{"compound": "MgZnO2", "space_group": "P3m1", "system": "(11-20) surface, 9.9 Å film", "method": "MACE-MPA-0 (machine-learned potential)", "surface energy [J/m2]": 1.13}
{"compound": "Ag", "space_group": "Fm-3m", "system": "(111) surface, 12.0 Å film", "method": "PBEsol", "remark": "doubtful: it includes the strain energy of another functional's geometry", "surface energy [J/m2]": 1.00, "measured": "Ag (Fm-3m): mean surface energy = 1.14 J/m²"}
{"compound": "D022 TaPd₃", "system": "(100) surface plane, 3.9 Å film", "method": "EAM (force field)", "surface energy [J/m2]": 1.69}
{"compound": "TiSi", "space_group": "Cmmm", "system": "(100) surface plane, 10.9 Å film", "method": "SevenNet-l3i5 (machine-learned potential)", "surface energy [J/m2]": 1.40}
{"compound": "LuRuB4", "space_group": "Pbam", "system": "(010) surface, 5.7 Å film", "method": "r2SCAN", "surface energy [J/m2]": 3.12}
{"compound": "AgCl", "space_group": "P63mc", "system": "(10-10) surface, 3.6 Å film", "method": "PBE", "remark": "doubtful: it includes the strain energy of another functional's geometry", "surface energy [J/m2]": 0.06}
{"compound": "TiN", "system": "(001) surface plane, 10.5 Å film", "method": "PBEsol", "surface energy [J/m2]": 1.49}
{"compound": "MnPd2Li", "space_group": "Fm-3m", "system": "(110) surface, 8.5 Å film", "method": "PW91", "remark": "doubtful: it includes the strain energy of another functional's geometry", "surface energy [J/m2]": 1.19}
{"compound": "Mo", "system": "(110) surface plane, 19.9 Å film", "method": "r2SCAN", "surface energy [J/m2]": 3.00, "measured": "Mo (Im-3m): mean surface energy = 2.6 J/m²"}
{"compound": "InS", "space_group": "Pnnm", "system": "(010) surface plane, 5.3 Å film", "method": "MACE-MPA-0 (machine-learned potential)", "surface energy [J/m2]": 0.54}
{"compound": "Al₂PAs", "space_group": "R3m", "system": "(112̄0) surface plane, 5.9 Å film", "method": "PBE+D3", "remark": "doubtful: it includes the strain energy of another functional's geometry", "surface energy [J/m2]": 1.05}
{"compound": "PtNi₃", "space_group": "C2/c", "system": "(001) surface plane, 7.3 Å film", "method": "PET-OMat-S (machine-learned potential)", "surface energy [J/m2]": 2.20}
{"compound": "LiCrRu₂", "space_group": "Fm3̄m", "system": "(110) surface plane, 8.2 Å film", "method": "MACE-MPA-0 (machine-learned potential)", "surface energy [J/m2]": 1.78}
{"compound": "MnCoGe2", "space_group": "C2/m", "system": "(100) surface, 5.5 Å film", "method": "LDA", "remark": "doubtful: it includes the strain energy of another functional's geometry", "surface energy [J/m2]": 2.27}
{"compound": "monoclinic Cr₃Se₄", "system": "(110) surface plane, 10.5 Å film", "method": "PBE", "surface energy [J/m2]": 0.54}
{"compound": "MgZn₃O₄", "space_group": "P3m1", "system": "(112̄0) surface plane, 8.1 Å film", "method": "vdW-DF-C09", "remark": "doubtful: it includes the strain energy of another functional's geometry", "surface energy [J/m2]": 1.50}
{"compound": "alpha-GeTe", "space_group": "R3m", "system": "(11-20) surface, 10.4 Å film", "method": "PET-MAD-S 1.6 (machine-learned potential)", "surface energy [J/m2]": 0.42}
{"compound": "TaNbN₂", "space_group": "Pmc2₁", "system": "(010) surface plane, 11.5 Å film", "method": "PBE", "surface energy [J/m2]": 0.95}
{"compound": "Fe2SeTe", "space_group": "P-6m2", "system": "(11-20) surface, 7.8 Å film", "method": "PBEsol", "surface energy [J/m2]": 0.79}
{"compound": "Pd₂GeSi", "space_group": "P2₁", "system": "(100) surface plane, 9.9 Å film", "method": "PBEsol", "surface energy [J/m2]": 0.82}
{"compound": "MoP₂", "space_group": "C2/m", "system": "(100) surface plane, 3.7 Å film", "method": "MACE-MPA-0 (machine-learned potential)", "surface energy [J/m2]": 1.41}
{"compound": "Ba₂LaNbO₆", "space_group": "C2/m", "system": "(010) surface plane, 12.3 Å film", "method": "PBE", "surface energy [J/m2]": 0.91}
{"compound": "Ti2Pd3", "space_group": "Cmcm", "system": "(001) surface, 4.6 Å film", "method": "PBE", "surface energy [J/m2]": 1.46}
{"compound": "Y₂ScAlN₄", "space_group": "R3m", "system": "(112̄0) surface plane, 8.2 Å film", "method": "PET-OMAD-S (machine-learned potential)", "surface energy [J/m2]": 2.14}